Calculated properties

| Crystal | Case | Method | Remark | Result |
|---|---|---|---|---|
| a-InGaZnO4 | O atom (bonded to 1 In and 3 Zn at 1.94 to 2.20 Å), quenched structure 5, no defects | DFT (r2SCAN) | such values missed their lab check; a learned potential made the glass | ¹⁷O quadrupole coupling constant (C_Q) 3.47 MHz; quadrupolar asymmetry parameter ηQ 0.80 |
| α-cristobalite SiO2(101) with 4.9 single silanols per nm² | etch step (*O)3SiH + HF(g) + H2O(g) → (*O)3SiF + H2(g) + H2O(g) (HF replacing H, with H2O as the proton's relay), 1.63 nm² cell | HSE06-D3(BJ)//r²SCAN+rVV10 with a CCSD(T) cluster correction | not checked against measurements | co-adsorption energy of the two reactant molecules (negative if bound) -1.20 eV; relative energy of the separated products (separated reactants = 0) -1.43 eV; relative energy of the adsorbed product state (separated reactants = 0) -2.15 eV; ΔE for desorbing both volatile reaction products 0.73 eV |